Crystal & Symmetry & System & Functional & Remark & Result \\
\hline
hafnium nitride (Hf3N4) & R-3m & (11-20) slab, 6.8 Å thick film & PET-OMat-S (machine-learned potential) & - & surface energy 1.90 J/m² \\
vanadium iron phosphide (VFeP) & Pnma & - & AM05 & doubtful: it includes the strain energy of another functional's geometry & formation energy -0.97 eV per atom \\
intermetallic Rh3Al4 & R-3m & - & DFT (PBEsol) & - & elastic constant C33 273.8 GPa; elastic constant C44 57.25 GPa; Poisson's ratio (Hill average) 0.312; longitudinal speed of sound in a polycrystal 6.286 km/s; transverse speed of sound in a polycrystal 3.283 km/s; elastic Debye temperature 448.2 K \\
indium telluride (In7Te10) & R32 & - & PET-OMat-S (machine-learned potential) & - & formation energy -0.33 eV per atom \\